First-principles data

formula; symmetry; case; theory; remark; result; experiment
lithium nitride; P6/mmm; +2% isotropic strain within the (0001) plane; GGA-PBE; doubtful; "softest optical mode frequency at q = 0 (negative if unstable) 32.65 cm-1; average high-frequency dielectric constant 5.904; mean long-wavelength refractive index 2.430"; unstrained Li3N (P6/mmm): refractive index = 2.12 (at 589 nm)
Zn₂HgSeTe₂; P3m1; at 2 GPa; GGA-PBEsol; -; softest optical mode frequency at q = 0 (negative if unstable) 18.09 cm-1; -
gallium aluminum arsenide (Ga₂AlAs₃); P3m1; with the lattice vectors of In₂AlAs₃; DFT-LDA; -; softest optical mode frequency at q = 0 (negative if unstable) 59.72 cm-1; -
In₃AsSb₂; Imm2; under uniaxial strain of +1.5% in the [100] direction, other dimensions fixed; MACE-MPA-0 (machine-learned potential); -; softest optical mode frequency at q = 0 (negative if unstable) 47.12 cm-1; -
TaP; I41md; -2.4% uniaxial strain along [100]; r²SCAN; -; softest optical mode frequency at q = 0 (negative if unstable) 140.9 cm-1; -
ordered Cd₀.₅Zn₀.₅O; P4̄m2; -2.4% isotropic strain within the (001) plane; DFT-LDA; -; softest optical mode frequency at q = 0 (negative if unstable) 85.41 cm-1; -
SnSi11; P-4m2; -; PET-OMat-S (machine-learned potential); -; softest optical mode frequency at q = 0 (negative if unstable) 67.42 cm-1; -
ordered In₀.₇₅Ga₀.₂₅Te; P3m1; -; PET-OMAD-S+D3(BJ) (machine-learned potential); -; softest optical mode frequency at q = 0 (negative if unstable) 20.17 cm-1; -
Mg2CdZn2O5; Imm2; -; r²SCAN; -; "softest optical mode frequency at q = 0 (negative if unstable) 61.08 cm-1; average high-frequency dielectric constant 3.936; mean long-wavelength refractive index 1.984"; -
cobalt(II) selenide; P6₃/mmc; under uniaxial strain of -1.2% in the [0001] direction; PET-OMat-S (machine-learned potential); -; softest optical mode frequency at q = 0 (negative if unstable) 78.53 cm-1; -
wurtzite gallium antimonide; P6₃mc; -3% (101̄0) biaxial strain, out-of-plane dimension fixed; GGA-PBEsol; -; softest optical mode frequency at q = 0 (negative if unstable) 19.67 cm-1; -
NbSe2; -; sheet; SevenNet-0 (machine-learned potential); -; softest optical mode frequency at q = 0 (negative if unstable) 103.0 cm-1; -
purple plague (AuAl2); Fm-3m; -; optB88-vdW; -; softest optical mode frequency at q = 0 (negative if unstable) 207.8 cm-1; -
aluminium chloride; C2/m; +2.4% (001) biaxial strain, out-of-plane dimension fixed; PBE+D3(BJ); -; "softest optical mode frequency at q = 0 (negative if unstable) 106.7 cm-1; average high-frequency dielectric constant 3.021; mean long-wavelength refractive index 1.738"; unstrained AlCl3 (C2/m): refractive index = 1.56 (at 589 nm)
HfCrFe₂ intermetallic; P4/mmm; -; PW91; -; softest optical mode frequency at q = 0 (negative if unstable) 100.3 cm-1; -
rutile TiO2; P42/mnm; +0.75% biaxial strain in the (001) plane; WC; -; softest optical mode frequency at q = 0 (negative if unstable) 55.77 cm-1; -
Ti2Ag; I4/mmm; -; GGA-PBEsol; -; softest optical mode frequency at q = 0 (negative if unstable) 130.8 cm-1; -
tungsten titanium vanadium oxide (W₂TiVO₈); Immm; -; PET-OMat-S (machine-learned potential); "not the ground state; doubtful: it relaxed to a cell whose proportions differ from the given one's by over 8%"; softest optical mode frequency at q = 0 (negative if unstable) 110.6 cm-1; -
ordered CoGa₀.₅Al₀.₅; P4/mmm; +1.6% isotropic strain within the (100) plane; optB88-vdW; -; softest optical mode frequency at q = 0 (negative if unstable) 149.3 cm-1; -
cupric oxide; P6₃mc; -; GGA-PBEsol; -; softest optical mode frequency at q = 0 (negative if unstable) 73.03 cm-1; -
hafnium zirconium selenide (Hf₂ZrSe₆); P3̄1m; at 1.5 GPa; PET-MAD-S 1.6+D3(BJ) (machine-learned potential); -; softest optical mode frequency at q = 0 (negative if unstable) 59.39 cm-1; -
Ta₂WRu intermetallic; P4/mmm; under uniaxial strain of +3% in the [110] direction, other dimensions fixed; GGA-PBEsol; -; softest optical mode frequency at q = 0 (negative if unstable) 86.58 cm-1; -
hafnium silicate; P2₁/m; -; GGA-PBE; -; "softest optical mode frequency at q = 0 (negative if unstable) 68.33 cm-1; average high-frequency dielectric constant 3.941; mean long-wavelength refractive index 1.985"; HfSiO4 (phase not stated): electronic permittivity = 3.8
ZrVGe4; F222; -; SevenNet-0 (machine-learned potential); -; softest optical mode frequency at q = 0 (negative if unstable) 65.82 cm-1; -
Pb3Si; R3m; -; GGA-PBE; -; softest optical mode frequency at q = 0 (negative if unstable) 21.46 cm-1; -
HfZrGe2O8; C2/m; -; MACE-MPA-0 (machine-learned potential); -; softest optical mode frequency at q = 0 (negative if unstable) 64.52 cm-1; -
cesium indium sulfide (CsInS₂); I4/mcm; -; MACE-MPA-0 (machine-learned potential); -; softest optical mode frequency at q = 0 (negative if unstable) 27.98 cm-1; -
Ga₃In₂B₃N₈; Pm; -; PET-OMAD-S (machine-learned potential); -; softest optical mode frequency at q = 0 (negative if unstable) -167.7 cm-1; -
In3Ga3NSb5; Cm; -; PET-OMAD-S (machine-learned potential); -; softest optical mode frequency at q = 0 (negative if unstable) 29.04 cm-1; -
copper barium fluoride (CuBaF₃); Pm3̄m; -; SevenNet-0 (machine-learned potential); -; softest optical mode frequency at q = 0 (negative if unstable) -36.17 cm-1; -
HgZnTe2; P3m1; -; DFT-LDA; -; softest optical mode frequency at q = 0 (negative if unstable) 26.67 cm-1; -
Al₄Ga₄N₇Sb; Cm; -; PET-OMat-S (machine-learned potential); -; softest optical mode frequency at q = 0 (negative if unstable) 64.92 cm-1; -